Relaxed structures from a DFT study of the gas-phase oxidative addition Rh(hfac)(CO) + Si2H6 → Rh(SiH3)2(hfac)(CO); hfac: hexafluoroacetylacetonate

They can include metastable forms and fragments. Learned potentials proposed many of the starting structures.

A free molecule (6 C, 6 F, 7 H, 3 O, 1 Rh and 2 Si atoms, singlet), relaxed in ωB97X-D3(BJ):
25
pbc="F F F"
Rh -0.83 0.683 -0.754
C -1.559 2.191 -1.522
O -2.02 3.113 -2.006
O -0.096 -1.061 0.017
C 0.846 -1.194 0.848
C 1.616 -0.211 1.469
H 2.39 -0.518 2.168
C 1.424 1.16 1.228
O 0.596 1.706 0.463
C 2.32 2.177 1.977
F 1.559 2.984 2.73
F 2.991 2.932 1.095
F 3.217 1.584 2.781
C 1.123 -2.679 1.177
F 0.022 -3.247 1.689
F 1.457 -3.341 0.059
F 2.119 -2.834 2.063
Si -2.964 -0.205 -0.781
H -2.921 -1.621 -0.349
H -3.657 0.613 0.256
H -3.757 -0.097 -2.035
Si -1.009 -0.364 -2.802
H 0.437 -0.532 -3.118
H -1.656 -1.701 -2.796
H -1.647 0.462 -3.857
